At the DFT (PBE) level, orthorhombic Zr2GeSiTe8 [Pmmm] shows a density of states N(E) averaged over approximately EF ± 0.4 eV of 0.636 states/eV per atom.
According to DFT (r2SCAN), ScRh5 [P6/mmm] has a density of states N(E) averaged over approximately EF ± 0.2 eV of 1.237 states/eV per atom.
At the vdW-DF-cx level, Mo2SSe3 [P3m1] shows a theoretical minimum direct band gap of 1.222 eV.
According to WC, Ge3SSeTe [P3m1] has a hole effective mass (harmonic mean over directions) of 0.134 m_e.